Within optB88-vdW, ZrAgZn2 [Fm-3m] is found to have a K_0 of 110 GPa.